DFT results

DFT (LDA) run on BaCaF2Cl2 [R-3m] finished: computed band gap = 3.03 eV